Simulation summary

r2SCAN+U predicts that Mn2VO5 in C2/m has a cell volume per atom of 13.6 Å^3/atom.
Meep, on r2SCAN+rVV10 predicts that Sb5Se8 in F-43m, cubic has a WGP ER (λ = 193 nm) of 11.2 dB and a pass-axis transmittance of the wire grid at 193 nm of 27 %.
Boltzmann equation in r2SCAN gives cadmium gallium telluride (Cd3Ga2Te6) in C2, monoclinic a proportion of κL due to wave-like phonon tunnelling at room temperature (Boltzmann equation, r2SCAN) of 2.22 %, a max-to-min anisotropy ratio of the phonon thermal conductivity at room temperature from r²SCAN BTE calculations of 1.23, a r2SCAN phonon thermal conductivity κph in the direction of poorest heat conduction at room temperature of 2.39 W m-1 K-1, a mean relative phonon linewidth at room temperature (BTE, r2SCAN) of 1.55 % and a r2SCAN BTE lattice thermal conductivity at room temperature, averaged over x, y and z of 2.60 W m-1 K-1.
r2SCAN+rVV10 gives RbCdGeAs2 in P-1, triclinic a m*_DOS,e of 0.60 m_0, a density of states effective mass of holes mdh of 1.89 m_0, a minimum CB to CB+1 separation ΔE_min around the CBM of 0.39 eV, a m*e along the lightest axis of 0.26 m_0, a heaviest principal electron mass of 1.26 m_0 and an energy of the lowest opposite-spin conduction state above the conduction band minimum of 0.00 eV.
r2SCAN, for the best-conducting or the mean polarisation gives the Ta-Ga-Sn compound Ta5GaSn2 in I4/mcm, tetragonal (remark: above a zero of ε1 at 0.99 eV that is too damped to count) an Epl of the lowest plasmon mode (best-conducting or average polarization) of 19.50 eV.
HSE06 gives disodium selenate (Na2SeO4) in Fddd, orthorhombic a formation energy per atom of -1.39 eV atom⁻¹. When Na2SeO4 (Fddd) is measured, the formation enthalpy is -1069 kJ/mol (298 K).
r2SCAN predicts that α-distrontium divanadate has a mass density of 4.04 g cm⁻³, an energy relative to the most stable decomposition products of -33 meV/atom and a cohesion energy of 6.02 eV atom⁻¹.
r2SCAN+DMFT at 600 K with no U on the anions, paramagnetic, at long wavelengths predicts that nickel manganese scandium oxide (NiMnSc2O6) in P2_1/c, monoclinic has a long-wavelength index of refraction from dynamical mean-field theory of 2.31.
r2SCAN predicts that Li2GeSe3 in Cmc21 has a formation energy per atom of -0.90 eV atom⁻¹.
r2SCAN predicts that Ti3SiO in Cmcm, orthorhombic has a λ⟨ω²⟩ (r2SCAN, with any SOC correction) of 327 meV² and a logarithmic moment ω_log of the Eliashberg spectral function at the r2SCAN level, after any spin-orbit correction of 29.6 meV.
r2SCAN predicts that zirconium aluminum nitride (Zr2AlN) in P6_3/mmc, hexagonal has a mass density of 5.66 g cm⁻³, an energy relative to the most stable decomposition products of 55 meV/atom and a D(EF) of 0.37 per eV per atom.
r2SCAN, intrinsic part, bands filled at 300 K predicts that Y3CBi in Cmmm, orthorhombic has a r²SCAN intrinsic SHC for a spin current polarized along its flow direction of 130 ħ/e S/cm and a spin Hall conductivity (r2SCAN) of -112 ħ/e S/cm.
r2SCAN predicts that platinum sulfide (Pt3S2) in R32, rhombohedral has a degree of current spin polarization (negative when minority-spin dominated) of 0.00 %.
r2SCAN predicts that calcium magnesium nitride (CaMg2N2) in P-3m1, trigonal has an electronic part of the relative permittivity at the r²SCAN level of 5.16.
HSE06, on the structure from r2SCAN+U, of the electrons alone, at long wavelengths predicts that iron(III) vanadate-II has an index of refraction calculated with HSE06 of 2.178 and a Δn (HSE06) of 0.056.
DD-r2SCANH with spin-orbit coupling predicts that cadmium beryllium telluride (Cd3BeTe4) in P-43m, cubic has an Eg^dir − Eg (DD-r2SCANH) of 0.00 eV.
an independent-particle absorption spectrum (r2SCAN, shifted to HSE06's gap) predicts that rock-salt magnesium monosulfide in Fm-3m, cubic has a theoretical offset of the absorption edge above Eg of 1.05 eV, an optical birefringence at 589 nm of 0.000 and a 589 nm refractive index of 2.32. As measured, MgS (Fm-3m) has a refractive index of 2.271 (B1, at 589 nm).
HSE06+D3 gives Ag2CdSnSe2S2 in C2, monoclinic a theoretical smallest direct gap of 1.09 eV, a mass density of 5.52 g cm⁻³ and an energy relative to the most stable decomposition products of 24 meV/atom.
HSE06 gives corundum-type Mg4Nb2O9 a static relative permittivity of 13.4. When Mg4Nb2O9 (P-3c1) is measured, the static permittivity is 11 (ceramic, microwave frequency).
r2SCAN gives pyroxene LiGe2VO6 a formation energy per atom of -2.12 eV atom⁻¹.
G0W0@r2SCAN gives Y4Se3S in I4/mmm, tetragonal (start: r²SCAN) a G0W0 electron lifetime at 2 eV of 4.5 fs, a single-shot GW inelastic MFP of excited electrons at 2 eV of 2.5 nm, a G0W0 hole lifetime at 2 eV of 3.0 fs, an inelastic mean free path (IMFP) of 2 eV holes from G₀W₀ of 1.9 nm and a single-shot GW inelastic MFP of excited electrons at 5 eV of 0.7 nm.
r2SCAN gives Y2B3C2 in Cmmm an electron-phonon resistivity at room temperature along the direction of highest conductivity of 16.10 μΩ·cm.
r2SCAN gives Cu6ZnFe2Ge3S12 in I-4, tetragonal a formation energy per atom of -0.51 eV atom⁻¹.
an independent-particle absorption spectrum (r2SCAN, shifted to HSE06's gap) gives brownmillerite Sr2In2O5 an independent-particle birefringence Δn in the long-wavelength limit of 0.035, a spread in the absorption edge across light polarizations of 0.21 eV, an index of refraction n(λ → ∞) at the independent-particle level of 1.91, an independent-particle electronic dielectric constant of 3.64, an abs. coeff. (589 nm) of 0.00 per μm and a birefringence at 589 nm (if below the direct band gap) of 0.041.
HSE06 predicts that Gd2ICl5 in Pm, monoclinic has a theoretical band gap Eg of 3.53 eV.
an optimally tuned hybrid (PBE-based, with a spin-orbit correction) gives rubidium thorium molybdenum oxide (Rb2ThMo3O12) in C2/c, monoclinic a theoretical difference between the minimum direct gap and the fundamental gap with the optimally tuned hybrid functional of 0.00 eV.
r2SCAN+rVV10 gives Ga4GeSb2Se in I-42m, tetragonal a LTC in the direction of easiest heat flow at room temperature from the phonon Boltzmann equation at the r2SCAN level of 10.28 W m-1 K-1.
r2SCAN+rVV10, from the Fermi surface gives the Pd-In compound Pd2In3 in P-3m1, trigonal an average unscreened plasma frequency of 5.82 eV.
an optimally tuned hybrid (PBE-based, with a spin-orbit correction) predicts that sulvanite-type copper tantalum sulfide has a theoretical difference between the minimum direct gap and the fundamental gap with the optimally tuned hybrid functional of 0.52 eV.
HSE06 gives Sn2Sb2Te5 in P-3m1, trigonal a net magnetic moment μ of 0.00 μB per atom.
r2SCAN predicts that the Li-Mn-Ni compound LiMn2Ni9 in P4/mmm, tetragonal has a net magnetic moment μ of 1.04 μB per atom.
r2SCAN predicts that the (001) surface of Ti4TaC4 in C2/m has a surface energy of 2.43 J/m^2.